Calculated properties

formula, system, method, remark, "initial-state average ICOHP of the back bonds to N left unbroken, for surface Zr that gains 1 added Br neighbors [eV]", "⟨ICOHP⟩ of intact Zr–N backbonds, after modification, surface Zr with 1 added Br [eV]"
"ZrN(100) slab, initially bare, with Br surface coverage of 9.5 atoms per square nanometre", 0.84 nm² cell, r²SCAN+rVV10, from a provisional projection, -3.69, -3.34